First-principles data

Task: estimate the r2SCAN+U result for trilayer nickelate Nd4Ni3O10 in P2_1/c.
Answer: mean Bader charge (Nd) 2.19 e, mean Bader charge (Ni) 1.39 e and mean Bader charge (O) -1.29 e

Task: estimate the r2SCAN result for La2MnPd4Ge3 in P-4m2.
Answer: mean Bader charge (La) 1.59 e, mean Bader charge (Mn) 0.66 e, mean Bader charge (Pd) -0.84 e and mean Bader charge (Ge) -0.16 e

Task: estimate the r2SCAN result for Pd2RhTe4 in C2/m.
Answer: mean Bader charge (Pd) -0.12 e, mean Bader charge (Rh) -0.17 e and mean Bader charge (Te) 0.10 e

Q: What does r2SCAN give for TiFeNi14 in P4/mmm?
A: The mean Bader charge (Ti) is 1.43 e, the mean Bader charge (Fe) is 0.56 e and the mean Bader charge (Ni) is -0.14 e.

Q: What does r2SCAN+rVV10 give for ZnMnTeSe in R3m?
A: The mean Bader charge (Zn) is 0.64 e, the mean Bader charge (Mn) is 1.10 e, the mean Bader charge (Te) is -0.69 e and the mean Bader charge (Se) is -1.05 e.

Q: What does r2SCAN give for RbLaGe(CN2)4 in I-4?
A: The mean Bader charge (Rb) is 0.91 e, the mean Bader charge (La) is 2.25 e, the mean Bader charge (Ge) is 2.21 e, the mean Bader charge (C) is 1.76 e and the mean Bader charge (N) is -1.55 e.

Task: estimate the r2SCAN+rVV10 result for (NH4)2C6O8N6 in C2/m.
Answer: mean Bader charge (C) 0.64 e, mean Bader charge (H) 0.51 e, mean Bader charge (O) -0.52 e and mean Bader charge (N) -0.46 e

Task: estimate the r2SCAN result for Er6Zn23Ge in Fm-3m.
Answer: mean Bader charge (Er) 1.51 e, mean Bader charge (Zn) -0.31 e and mean Bader charge (Ge) -1.83 e